Computed values

At the HSE06 on r2SCAN geometries level, an O atom (bonded to 1 In, 1 Ga and 1 Zn; 3.14 Å from the defect) at an O vacancy (charge 0; the missing O was bonded to 1 In, 1 Ga and 1 Zn; nearest metals Zn at 1.6 Å, Ga at 1.9 Å, In at 1.9 Å, Ga at 2.6 Å and Ga at 3.0 Å) in InGaZnO4 in the amorphous phase (remark: such values missed their lab check; a learned potential made the glass) shows a quadrupole coupling C_Q of ¹⁷O of 5.76 MHz.